At the LDA level, Al3 As1 B3 N5 (No. 156) (remark: doubtful: the cells may differ in a second way, such as a distortion that only some of them made, so their differences needn't come from the stated change) shows a density of states within about 0.4 eV of the Fermi level of 0.096 states/eV per atom.
At the revPBE level, Al2 Ga4 N8 Sb1 Y1 (No. 119) shows a density of states within about 0.4 eV of the Fermi level of 0.127 states/eV per atom.
According to r2SCAN, Nb2TiVO8 (Cm) has a density of states within about 0.4 eV of the Fermi level of 0.235 states/eV per atom, a spin polarisation near the Fermi level of 52.05 % and a largest spin moment on one atom of 1.353 μB.
According to PBE+U, Cd5 O6 Sn1 (No. 157) has a density of states within about 0.4 eV of the Fermi level of 0.106 states/eV per atom.
According to PBEsol, Fe12Pt3Pd (I4/mmm) (+2% uniaxial strain along [001]) has a density of states within about 0.4 eV of the Fermi level of 1.161 states/eV per atom, a spin polarisation near the Fermi level of -34.29 %, a largest spin moment on one atom of 2.655 μB, an energy relative to the unstrained cell of 0.852 meV/atom and a uniaxial stress, positive in tension of 1.179 GPa.
At the r2SCAN level, Ti8C5 (R-3m) (+1.5% biaxial strain in the (0001) plane) shows a density of states within about 0.4 eV of the Fermi level of 0.469 states/eV per atom, an energy relative to the unstrained cell of 7.348 meV/atom and a mean in-plane stress, positive in tension of 6.192 GPa.
At the PBE level, In2GaAlO4 (P-31m) (-0.5% biaxial strain in the (0001) plane) (remark: doubtful) shows a density of states within about 0.4 eV of the Fermi level of 0.040 states/eV per atom.
According to rev-vdW-DF2, PdBrI (R3m) has a density of states within about 0.4 eV of the Fermi level of 1.187 states/eV per atom.
At the rSCAN level, C8 Ta5 Zr3 (No. 166) (+1.6% axial strain in the [0001] direction) shows a density of states within about 0.4 eV of the Fermi level of 0.267 states/eV per atom.
According to WC, LaFe4P12 (Im-3) (+2.25% biaxial strain in the (001) plane) (remark: doubtful) has a density of states within about 0.4 eV of the Fermi level of 0.301 states/eV per atom.
According to r2SCAN, Ge4 Hf1 Si4 Ti2 Zr1 (No. 21) (ε = +1.5% along [010], all other strain components zero) has a density of states within about 0.4 eV of the Fermi level of 0.343 states/eV per atom, an energy relative to the unstrained cell of 3.594 meV/atom and a uniaxial stress, positive in tension of 5.088 GPa.
According to PBE, HfMoCo2Si2 (Pmc21) (-0.75% biaxial strain in the (001) plane) has a density of states within about 0.4 eV of the Fermi level of 0.566 states/eV per atom, an energy relative to the unstrained cell of 1.847 meV/atom and a mean in-plane stress, positive in tension of -2.902 GPa.
At the PBE level, Ag1 Al6 Co3 Ru2 (No. 164) shows a density of states within about 0.4 eV of the Fermi level of 0.469 states/eV per atom, a spin polarisation near the Fermi level of -4.83 % and a largest spin moment on one atom of 0.558 μB.
According to PBEsol, Mn1 O1 Te1 (No. 44) (-2% (001) biaxial strain) has a density of states within about 0.4 eV of the Fermi level of 0.468 states/eV per atom, a largest spin moment on one atom of 2.806 μB, an energy relative to the unstrained cell of 4.757 meV/atom and a mean in-plane stress, positive in tension of -2.023 GPa.
At the PBE level, C3 Ge4 Si7 (No. 160) (-2% (0001) biaxial strain) shows a density of states within about 0.4 eV of the Fermi level of 0.170 states/eV per atom and a mean in-plane stress, positive in tension of -2.995 GPa.
At the PBEsol level, Bi2 Pd3 Se2 (No. 12) (+2% (010) biaxial strain) shows a density of states within about 0.4 eV of the Fermi level of 0.330 states/eV per atom, an energy relative to the unstrained cell of 4.654 meV/atom and a mean in-plane stress, positive in tension of 1.790 GPa.
According to LAK, molybdenum diboride (No. 194) has a density of states within about 0.4 eV of the Fermi level of 0.269 states/eV per atom.
At the r2SCAN+rVV10 level, diplatinum silicide (No. 62) (using the Ni2Si cell parameters) shows a density of states within about 0.4 eV of the Fermi level of 0.255 states/eV per atom.
At the PBE level, N3 Ti2 Zr1 (No. 63) shows a density of states within about 0.4 eV of the Fermi level of 0.406 states/eV per atom.
According to PBE, thallium monoselenide (No. 140) (using the TlTe cell parameters) (remark: doubtful) has a density of states within about 0.4 eV of the Fermi level of 0.375 states/eV per atom.
According to LDA, Mg1 O8 Pt6 Sr1 (No. 200) (remark: doubtful) has a density of states within about 0.4 eV of the Fermi level of 0.227 states/eV per atom.
According to PBE+D3(BJ), vanadium diselenide (No. 164) (+4.5% shear deformation between [11-20] and [1-100]) has a density of states within about 0.4 eV of the Fermi level of 0.634 states/eV per atom, a largest spin moment on one atom of 0.513 μB and a shear stress of 2.543 GPa.
At the r2SCAN level, N7 Nb6 Ta1 (No. 148) (at 9 GPa) shows a density of states within about 0.4 eV of the Fermi level of 0.388 states/eV per atom.
At the PBEsol level, ZrVS4 (Pc) (spins alternating (001) planes) shows a density of states within about 0.4 eV of the Fermi level of 0.445 states/eV per atom, a largest spin moment on one atom of 0.926 μB and an energy relative to the ferromagnetic start of 71.19 meV per V atom.